Computed values

Q: What does hybrid DFT (HSE06) give for a neutral Ta antisite on the Al site in Ta$_2$Ir$_2$AlSb in Fdd2 (relative to the pure elements, supercell of 24 atoms) (remark: doubtful: it includes the strain energy of another functional's geometry)?
A: The formation energy is 3.52 eV.

Task: estimate the hybrid DFT (HSE06) result for a neutral Se antisite on the Te site in MgCd$_2$Se$_2$Te in P3m1 (relative to the pure elements, supercell of 24 atoms) (remark: doubtful: it includes the strain energy of another functional's geometry).
Answer: formation energy -0.45 eV

Q: What does hybrid DFT (HSE06) give for a neutral Ti vacancy in TiWB2 in Amm2 (28-atom cell, from the pure elements) (remark: doubtful: it includes the strain energy of another functional's geometry)?
A: The formation energy is 5.68 eV.

Q: What does DFT (PBEsol) give for a neutral vacant Pb site in Cs$_2$MgPb in Cmcm (relative to the pure elements, supercell of 32 atoms) (remark: doubtful)?
A: The formation energy is 1.56 eV.

Q: What does hybrid DFT (HSE06) give for a neutral vacant Ga site (5-fold site) in YCu$_2$Ga$_2$ in P4/nmm (relative to the pure elements, supercell of 30 atoms) (remark: doubtful: it includes the strain energy of another functional's geometry)?
A: The formation energy is 1.89 eV.

Q: What does PET-OMat-S (machine-learned potential) give for a neutral H interstitial in YPtZnAl$_2$ in I4mm (relative to the pure elements, supercell of 25 atoms)?
A: The formation energy is 0.22 eV.

Task: estimate the DFT-LDA result for a neutral vacant Pd site in BaPd$_4$BiP$_2$ in P4/mmm (relative to the pure elements, supercell of 32 atoms) (remark: doubtful: it includes the strain energy of another functional's geometry).
Answer: formation energy 1.09 eV

Q: What does MS0 give for the neutral As vacancy (VAs) (4-fold site) in CsZn4As3 in P4/mmm, no. 123 (supercell size: 32 atoms, reference: pure elements) (remark: doubtful: it includes the strain energy of another functional's geometry)?
A: The formation energy is 1.91 eV.

Q: What does DFT (PBEsol) give for a neutral vacant C site in Mg$_2$Sc$_6$CO in Fm$\bar{3}$m (relative to the pure elements, supercell of 40 atoms)?
A: The formation energy is 2.20 eV.

Task: estimate the PET-OMat-S (machine-learned potential) result for a neutral S vacancy (next to 4 Co) in Co4NiVS8 in R3m (28-atom cell, from the pure elements).
Answer: formation energy 2.38 eV

Task: estimate the DFT (r2SCAN) result for a neutral Y vacancy in Y2PdAg in P4/mmm (32-atom cell, from the pure elements).
Answer: formation energy 1.76 eV

Task: estimate the DFT (PBEsol) result for a neutral Ti antisite on the Mg site in Mg$_2$TiSn in P4/mmm (relative to the pure elements, supercell of 32 atoms).
Answer: formation energy 0.01 eV